DFT results

ωB97X-D3(BJ) run on gaseous HfCp2(NH2)2⁺, doublet, cation of: diamidobis(cyclopentadienyl)hafnium finished: ∠N–Hf–N = 76 °
r2SCAN-D4/SMD//B3LYP-D4 run on the aqueous cleavage of the Hf-O bond of HfF3-OSi(OH)3 (a cluster model of a silicate of Hf) by H2O2 (keeping its O-O bond), 3 further explicit waters, etchant at 1 mol/L, a path on which the metal first binds the new group (remark: this method missed its lab check; includes the metal's uptake of water; the metal may hold too few waters; forms with a further bridge, which can be much lower, were left out) finished: free energy of the product complex with respect to the isolated reactants at 25 °C = -76.7 kJ mol⁻¹
r2SCAN+rVV10//rev-vdW-DF2 run on Al(N(CH3)2)2Cp adsorbed on Al-terminated γ-TiAl(110) (remark: the same calculation in rev-vdW-DF2 missed its lab check; the slab's lower magnetic state isn't used) finished: formation energy E_f with respect to Al(N(CH3)2)2Cp(g) = -2.78 eV, reaction energy to form it from solid aluminum and gaseous CH4, NH3 and H2 = 7.67 eV
DFT (LDA) run on polar orthorhombic (Pca21) HfO2, (001) film at -2% biaxial strain, single domain, axis 1 the long one and 3 along the polarization as counted from fluorite (remark: not checked against measurements) finished: elastic constant C11 = 496 GPa, elastic constant C22 = 428 GPa, elastic constant C33 = 441 GPa, elastic constant C23 = 162 GPa, elastic constant C13 = 162 GPa, elastic constant C12 = 222 GPa
r2SCAN+rVV10//rev-vdW-DF2 run on loss of one Cl atom from adsorbed AlCl3 to the Rh(111) surface, leaving AlCl2* and Cl* (remark: the same calculation in rev-vdW-DF2 missed its lab check; the slab's lower magnetic state isn't used) finished: forward activation barrier from the adsorbed reactant = 0.09 eV, TS energy vs. gas-phase reactant = -2.44 eV
DFT-r2SCAN run on zinc-blende BN, H_i–Si_B, in its lowest form at each charge (remark: the pair may not be bound; not checked against measurements) finished: relaxation volume for q = +2, EF at the VBM = 11.9 Å3, relaxation volume for q = +2, EF at the CBM = 12.9 Å3, minimum dE_f/dε over defect orientations for biaxial tensile strain in the (001) plane, q = +2, EF at the VBM = -473 meV/%, largest (most positive) strain derivative of the formation energy among defect orientations, (001) biaxial tension, charge state +2, Fermi level at the valence band maximum = -431 meV/%, rate of change of the formation energy with uniaxial-stress tensile strain along [110], q = +2, Fermi energy at the valence band edge, lowest value over orientations = -312 meV/%, max ∂E_form/∂ε for [110] uniaxial stress, tension positive, maximum taken over orientations, charge state q = +2, εF = VBM = -161 meV/%
DD-RSH-CAM run on alpha-AlF3 [R-3c], Ru on Al's site finished: full width at half maximum of the emission band at room temperature for electron capture at charge +1 = 0.93 eV
r2SCAN+rVV10 run on (Zn, Ta) co-doped TiO2 in the α-PbO2 structure (1 Zn and 2 Ta on Ti sites per 8 f.u.), lowest arrangement found, stress-free, space group C2 (remark: not checked against measurements; the α-PbO2-type cell's phonons weren't tested) finished: shortest unit-cell edge = 4.601 Å, intermediate lattice parameter = 4.943 Å, maximum cell edge length, max(a, b, c) = 5.573 Å, unit-cell volume per formula unit (V/Z) = 31.68 Å3, largest displacement magnitude u_max from ideal positions = 0.12 Å